Calculations on GeSnO$_3$ (#38) with DFT-PBE yield a hole effective mass (harmonic mean over directions) of 1.753 m₀.
With SevenNet-l3i5 (machine-learned potential), we obtain for InGaP$_2$ (#115) (cell parameters taken from InGaAs$_2$) a lowest ω$_{opt}$(Γ) (< 0 if imaginary) of 99.92 1/cm.
Calculations on a 2D sheet of Bi$_4$Sb$_2$Te$_9$ with DFT-PBEsol yield an IP of 5.16 eV.
With DFT-PBEsol, we obtain for WVC$_2$ (#25) ((001) plane strained biaxially by +1%) an electronic density of states near the Fermi level (within about 0.2 eV) of 0.735 states/eV per atom, a mean Fermi velocity ⟨v$_F$⟩ of 3.021 10⁵ m/s, a strain energy per atom of 4.029 meV/atom and an average in-plane stress (tensile positive) of 7.198 GPa.